Computed values

PBEsol predicts that Ca2Cu2Sn [Cmmm, #65] has a DOS within ~0.2 eV of E_F of 0.484 states/eV per atom, a directionally averaged bare plasma frequency of 5.246 eV and an orientation-averaged ρλ product of 13.39 10⁻¹⁶ Ω m².

r²SCAN+D3(BJ) gives Al2Ti4O11 [P-1, #2] (remark: without LO-TO splitting) a top zone-centre optical mode of 982 cm-1.

PBEsol gives NbV3C4 [Pmmm, #47] a lowest optical phonon frequency at Γ (imaginary shown as negative) of 153.1 cm-1.

r2SCAN gives ScGeS [P4/nmm, #129] an enthalpy of formation of -1.34 eV/atom.

CAM-B3LYP gives PbLaAuSeTe2 [Cmcm, #63] (on the lattice of PbLaAgSeTe2) a calculated bandgap energy of 3.83 eV.

MACE-MPA-0 (machine-learned potential) gives Zn2SnSiAs4 [I-42m, #121] (at 0.5 GPa) a lowest optical phonon frequency at Γ (imaginary shown as negative) of 72.08 cm-1.

PBEsol predicts that KBeSb [P-6m2, #187] has an enthalpy of formation of -0.23 eV/atom.

r2SCAN predicts that BeGa2SiN4 [I-42m] (remark: without LO-TO splitting) has a top zone-centre optical mode of 805 cm-1.

PBEsol gives Al2CO [R-3m, #166] (+2.25% biaxial strain in the (10-10) plane) (remark: without LO-TO splitting) a top zone-centre optical mode of 726 cm-1.

r²SCAN+rVV10 gives PtPdSe4 [P2_1/c, #14] (+4.5% biaxial strain in the (001) plane, other dimensions held) an average nearest-neighbor distance of 2.462 angstrom, a shortest Pd nearest-neighbour distance of 2.501 angstrom and a longest Pd–neighbour distance in the first coordination sphere of 2.511 angstrom.

rVV10 gives ZrSSe [P3m1, #156] a highest Gamma-point phonon wavenumber of the calculated cell of 295.5 cm-1.

HSE06 predicts that BaMgPO4F [C2/c, #15] has a calculated bandgap energy of 6.96 eV.